First-principles data

When B–O bond breaking by OH⁻(aq) in the B(OH)2-OSi(OH)3 cluster model of borosilicate glass (extra explicit waters: 6, etchant: 1 M, mechanism: associative) is calculated with PBE0-D3(BJ)/SMD//B3LYP-D4 (remark: this method missed its lab check), the activation free energy at 25 °C (largest rise from the reactants or any earlier minimum) is 41.2 kJ/mol and the log₁₀(k_TST/s⁻¹) per bond (25 °C, [etchant] = 1 M) is 5.6.

We ran DFT (r2SCAN) on an O atom (bonded to 2 In and 1 Ga; 3.81 Å from the defect) at an O vacancy with one H 2.3 Å away (charge +1; as H on metal; the missing O was bonded to 1 In, 1 Ga and 1 Zn; the metals nearest to the vacant site are In at 2.1 Å, Zn at 2.4 Å, Ga at 3.3 Å, In at 3.5 Å and Zn at 3.7 Å) in InGaZnO4 in a low-density amorphous state at 5.24 g/cm³ (remark: not checked against measurements; a learned potential made the glass; includes a lasting rearrangement of the glass; without the cell's charged background, about 0.2 eV higher per unit of positive charge; with the core hole its sign may differ) and found that its initial-state oxygen 1s core-electron binding energy minus its mean value in the film without defects is -0.38 eV and its initial-state O 1s core-level shift (CLS) from the same atom's binding energy in the pristine structure is 0.05 eV.

We ran r2SCAN+rVV10 on the band of the O-H stretch of weakly hydrogen-bonded OH bonded to Si (one mode per cell) at the reacting site after the step Hf-O-H* + SiMe3(NMe2) → Hf-O-SiMe3* + HNMe2 (earlier: HfCl4 binds at O-H and loses Cl as HCl, then H2O replaces the grafted group's Cl with OH, releasing HCl (three times)) on α-cristobalite SiO2(101) surface with 4.9 single silanol groups per nm² (cell covering 1.6 square nanometres) (remark: such values missed their lab check in r2SCAN+rVV10; the product may have lower forms; rough for a hydrogen-bonded group) and found that its anharmonicity-corrected wavenumber (Morse model) is 3564 1/cm.

We ran DD-r2SCAN on a B-site vacancy in hexagonal BN (total magnetization (μB): 1 for q = -2, 0 for q = -3, metastable minimum for q = -3) (remark: an unsure charge correction; such values missed their lab check) and found that its PL band width W(0 K) for electron capture by the -2 state is 0.43 eV and its free-to-bound emission linewidth at 0 K (hole capture in charge state -3) is 0.47 eV.

We ran r2SCAN+rVV10 on r2SCAN geometries on brittle cleavage along a (111) sheet of Au solutes occupying Rh lattice sites in Rh (space group No. 225) (Au areal density 4.0 nm⁻², i.e. 1 per 4 in-plane primitive cells, uncharged cell, interlayer spacing 2.19 Å at the cut) (remark: not checked against measurements; r2SCAN probably overstates the clean faces' magnetism) and found that its relaxed W_sep (total for the two surfaces) is 4.62 J/m^2.

When aqueous-phase scission of the scandium–nitrogen bond in ScCl2(H2O)-NHSc(OH)2(H2O) (a molecular model for ScN) by the OH⁻ ion (1 M etchant, +3 explicit H2O, hydrolytic cleavage) is calculated with ωB97M-V/C-PCM//B3LYP-D4 (remark: this method missed its lab check; includes the metal's uptake of water; the metal may hold too few waters; forms with a further bridge, which can be much lower, were left out), the relative Gibbs energy of the pre-reactive complex (25 °C, separated reactants as zero) is -173.4 kJ/mol, the ΔG(TS) relative to separated reactants (Sc–N bond breaking, H transfer, 25 °C) is -110.1 kJ/mol and the Gibbs free energy of the product complex relative to the separated reactants at 25 °C is -231.5 kJ/mol.

When the Si→Mo substitution at the coincident-site-lattice interface of C54 TiSi2(001) and cubic 3C-SiC(111) (Si-terminated) (1 solute per 0.59 nm², 3:7 surface-cell coincidence, twist 10.7°, SiC strain 1.6% and 1%, axes set so that a < b < c) is calculated with RPBE (remark: the same calculation in r2SCAN missed its lab check; an idealized interface, with no sites tried inside the SiC; includes a transfer of charge that parted faces wouldn't have), the effect of solute on work of separation, per solute atom, Rice-Wang (positive = cohesion-enhancing, negative = embrittling), SiC-side fracture surface carrying the solute is 2.74 eV.

We ran hybrid DFT (HSE06) on the complex formed by an Al-site vacancy and a substitutional Hf impurity at the Al site in sapphire (Al2O3) (charge -1, spin 1/2, about C1 symmetry, nucleus: Al with 6 O at 1.88 to 1.94 Å, part of the defect, 3.66 Å from the atom with the most spin) (remark: the isotropic part lacks core polarization) and found that its smallest-magnitude principal value of the ²⁷Al hyperfine tensor is 0.39 MHz, its intermediate-magnitude principal value of the ²⁷Al hyperfine tensor is -0.74 MHz and its largest-magnitude principal value of the ²⁷Al hyperfine tensor is -0.76 MHz.

We ran LC-ωPBE-D3(BJ)/SMD//B3LYP-D4 on Si nitride Si-N bond cleavage by OH⁻ (Si(NH2)3-NH2 cluster, aqueous phase) (no further explicit solvent waters, etchant at 1 M, associative pathway) (remark: this method missed its lab check; with so few waters the separated reactants lie too high, so the etchant seems too reactive) and found that its relative Gibbs energy of the pre-reactive complex (25 °C, separated reactants as zero) is 19.6 kJ/mol, its activation free energy from the separated reactants to the first transition state (Si–O bond formation) at 25 °C is 64.1 kJ/mol, its free energy of the adduct intermediate relative to the isolated reactants at 25 °C is 35.7 kJ/mol, its Gibbs free energy of TS2 (Si–N bond cleavage with H transfer) relative to the separated reactants at 25 °C is 90.3 kJ/mol and its Gibbs free energy of the product complex relative to the separated reactants at 25 °C is -37.7 kJ/mol.

We ran r2SCAN+rVV10 on the H-covered 4H-SiC(000-1) face (H:C = 1:1 in the top layer) after 9.2 H per nm² are replaced by I (simulation cell with a 0.98 nm² cross-section parallel to the surface) (remark: on the hexagonally stacked one of this polytype's two terraces; this coverage is unstable against its neighbours, or a lower structure was missed) and found that its Q_Bader (mean, before modification) of surface C that ends up bonded to 1 added I is -2.19 e, its Q_Bader (mean, after modification) of surface C bonded to 1 added I is -2.26 e, its average backbond length to Si before the modification for surface C bound to 1 of the added I (intact backbonds only) is 1.873 Å and its mean interatomic distance along intact C–Si back bonds in the modified surface, for surface C binding 1 added I is 1.881 Å.

We ran RPBE on r2SCAN geometries on Pt migration by the interstitial mechanism in TiSi2 (space group Cmcm) (axes a < c < b) (remark: not checked against measurements) and found that its migration barrier Em (∥ [100]) is 2.48 eV, its in-plane migration barrier, (010) plane is 2.56 eV, its upper bound on the migration barrier for three-dimensional diffusion is 3.50 eV and its dissolution energy of Pt at the rate-limiting saddle point (reference: bulk platinum) is 3.59 eV.

We ran r2SCAN molecular dynamics on one impact of a neutral 50 eV Ar atom on Si(100)-(2×1), with one Br on each dimer atom (incident at 55° from the normal, on a line that passes 1.80 Å from Br 2.1 Å above the top and 1.84 Å from Br 2.1 Å above the top, slab at 0 K, depths below the host's highest atom, negative above it) (remark: one trajectory, not a mean) and found that its nearest-neighbor distance dNN of the projectile at 304.5 fs is 4.29 Å.

When the complex formed by a substitutional Zn impurity at the Sn site and a substitutional N impurity at the O site in rutile SnO2 (charge +2, spin 1/2, about C1 symmetry, nucleus: Sn with 6 O at 2.02 to 2.14 Å, 3.18 Å from the atom with the most spin) is calculated with hybrid DFT (HSE06), the site spin magnetisation (Voronoi-cell integration) is 0.000 electrons, the s contribution to the site's PAW-sphere spin magnetisation is -0.001 electrons, the spin-up minus spin-down p occupation in the atom's PAW sphere is -0.001 electrons and the f-electron spin density integrated over the atomic PAW sphere is 0.001 electrons.

We ran optB88-vdW//rev-vdW-DF2 on the reaction N2H4* → NH2NH* + H* on Ir(211) precovered with 1.6 (EtCp) per nm² (1.82 nm² cell) (remark: not checked against measurements) and found that its energy of reaction with all species adsorbed separately is -0.69 eV.

We ran optB86b-vdW on r2SCAN geometries on a substitutional Co impurity at the Al site in RhAl (space group No. 221) (remark: not checked against measurements) and found that its dissolution energy of Co with elemental bulk Co and Al as reference states is 2.21 eV.

When an S vacancy near the a-HfO2/monolayer-MoS2 interface (1.5 Å into the monolayer MoS2 from interface 1, at a site bonded to 3 Mo, Fermi level at the VBM of monolayer MoS2, against orthorhombic S8) is calculated with HISS (remark: one site in one model; a nearby site is lower; a lower state of another sort isn't counted; a broken-symmetry spin state; not checked against measurements), the formation energy of the defect with charge q = -1 is 4.37 eV.

We ran HSE06 on r2SCAN+rVV10 geometries on the polar o-phase of ZrO2 (Pca2₁) (biaxial strain -3% in the (101) film plane, domain-wall-free switching through Pbcm with oxygen anions penetrating the cation planes) and found that its calculated bandgap (at the transition state) is 5.56 eV.

We ran PBE0-D3(BJ) on r2SCAN+rVV10 geometries on one Kr atom in amorphous Nb2O5 network (most stable site in a single supercell, center 2.88 Å from the nearest unperturbed host atom, shortest guest–host distance d(Kr–O) = 2.97 Å) (remark: not checked against measurements; a learned potential made the glass) and found that its solution energy (relative to the free gas, negative if bound) is -0.07 eV.

We ran DFT (r2SCAN) on Ta impurity in Ni2Al3 (space group No. 164) (Δμi ≤ 0 and vacancy E_f ≥ 0 as the only bounds on the rich limits, no limits from other compounds) (remark: this method missed its lab check) and found that its equilibrium activation energy for diffusion by the Al vacancy mechanism, relative to its most stable site (Ni-rich limit) is 2.79 eV and its Q (V_Al mechanism, equilibrium, Al-rich, from the most stable site) is 3.86 eV.

We ran r2SCAN+rVV10 on a freestanding polar orthorhombic (Pmn2_1) HfO2 (010) slab with 6 cation layers (top and bottom surfaces each with 2 H2O added per 26 Å², Miller indices of the 3.4 × 5.1 × 3.8 Å cell) (remark: not checked against measurements) and found that its cation sublattice layer spacing L1–L2 (L1 at the surface, both faces averaged) is 2.469 Å, its cation sublattice layer spacing L2–L3 (L1 at the surface, both faces averaged) is 2.695 Å and its cation sublattice layer spacing L3–L4 (L1 at the surface, both faces averaged) is 2.436 Å.

We ran HISS on As on Al's site in wurtzite AlN (space group P63mc) (net spin 1 μB at charge -1 and 0 μB at charge -2) (remark: one charge is never the lowest (negative U); this method missed its lab check) and found that its (2-/-) charge transition level above the VBM is 4.96 eV and its (2-/-) charge transition level below the CBM is 1.66 eV.

We ran RPBE on r2SCAN geometries on Sb substituting for Ti in amorphous Ti38B25N37 (mean of the per-site values) (remark: not checked against measurements; a learned potential made the glass; sites were chosen for an easy hop of the host's atom) and found that its energy barrier for hopping into an adjacent Ti vacancy is 0.83 eV.

We ran DD-r2SCAN on a substitutional F impurity at the S site in molybdenite (MoS2) (space group No. 194) (total magnetic moment 0 μB for q = +1 and 1 μB for q = 0) and found that its (0/+) charge transition level above the VBM is 0.56 eV and its (0/+) charge transition level below the CBM is 0.80 eV.

We ran harmonic transition-state theory on optB88-vdW//rev-vdW-DF2 on Si2H6* dissociation to SiH3SiH2* + H* over Si-terminated TiSi(210) (lattice constants b < c < a) (remark: the same calculation in rev-vdW-DF2 missed its lab check on barriers; an adsorbate has partly split; the barrier may be far too high, as the path may not begin at the reactant's lowest pose; no saddle, as the path falls straight to the products) and found that its log10(kf/s⁻¹) at 400 °C is 10.4.